formula; symmetry; system; method; result
La5SiTe4; I4/m; -; r²SCAN; "polarization contrast in reflectance at 633 nm 2 points; average interband ε2 from 800 to 2500 nm 2.9; average C_abs/V of a small sphere in water (λ = 700–1350 nm) 16.1 μm² per μm³; average C_abs/V of a small sphere in water (λ = 400–700 nm) 13.9 μm² per μm³"
monoclinic Ba6Ti7Ta9O42; Cm, no. 8; -; r²SCAN; "polarization contrast in reflectance at 633 nm 1 points; average interband ε2 from 800 to 2500 nm 0.5; average C_abs/V of a small sphere in water (λ = 700–1350 nm) 0.42 μm² per μm³; average C_abs/V of a small sphere in water (λ = 400–700 nm) 0.3 μm² per μm³"
rhombohedral La2ON; R-3m, no. 166; wavelength: 633, thickness: 10; PBEsol; "polarization contrast in reflectance at 633 nm 7 points; average C_abs/V of a small sphere in water (λ = 400–700 nm) 10.0 μm² per μm³; average C_abs/V of a small sphere in water (λ = 700–1350 nm) 40.1 μm² per μm³; average interband ε2 from 800 to 2500 nm 0.5"
full-Heusler Co2FeGe; -; -; r²SCAN; "polarization contrast in reflectance at 633 nm 0 points; average interband ε2 from 800 to 2500 nm 3.3; average C_abs/V of a small sphere in water (λ = 700–1350 nm) 7.2 μm² per μm³; average C_abs/V of a small sphere in water (λ = 400–700 nm) 13.3 μm² per μm³"
Sr2NbO4; I4/mmm; -; r2SCAN+rVV10; polarization contrast in reflectance at 633 nm 8 points
Y4CI5; C2/m; -; r²SCAN; polarization contrast in reflectance at 633 nm 13 points
tetragonal Y4Bi3Te; I4/mmm, no. 139; -; r²SCAN; polarization contrast in reflectance at 633 nm 1 points
cubic Ga3Se4; P-43m, no. 215; -; r2SCAN+rVV10; "polarization contrast in reflectance at 633 nm 0 points; average interband ε2 from 800 to 2500 nm 3.3; average C_abs/V of a small sphere in water (λ = 700–1350 nm) 24.4 μm² per μm³; average C_abs/V of a small sphere in water (λ = 400–700 nm) 2.0 μm² per μm³"